PbGe9 in Imm2, under uniaxial strain of -4.5% in the [100] direction, other dimensions fixed by LAK -> density of states N(E) averaged over approximately EF ± 0.2 eV 0.051 states/eV per atom
YRe2SiC in Cmcm, +1.5% uniaxial strain along [100] by r2SCAN meta-GGA -> density of states N(E) averaged over approximately EF ± 0.2 eV 0.407 states/eV per atom
GaSbTe3, freestanding sheet by DFT (PBE) -> density of states N(E) averaged over approximately EF ± 0.2 eV 0.373 states/eV per atom
InAuSb2 in P-4m2 by DFT (PBE) -> density of states N(E) averaged over approximately EF ± 0.2 eV 0.492 states/eV per atom, avg. Fermi velocity vF 6.863 10⁵ m/s
Mn3Co3AsP2 in P-6 by DFT (PBEsol) -> density of states N(E) averaged over approximately EF ± 0.2 eV 0.577 states/eV per atom, maximum atom-resolved spin moment 2.709 μB
TiVO4 in Cmmm by DFT (PBEsol) -> density of states N(E) averaged over approximately EF ± 0.2 eV 0.461 states/eV per atom, spin polarization near EF 97.23 %, maximum atom-resolved spin moment 0.730 μB
alpha-Ti by r2SCAN meta-GGA -> density of states N(E) averaged over approximately EF ± 0.2 eV 0.902 states/eV per atom, avg. Fermi velocity vF 3.159 10⁵ m/s
fcc La in Fm-3m by WC (remark: doubtful) -> density of states N(E) averaged over approximately EF ± 0.2 eV 1.998 states/eV per atom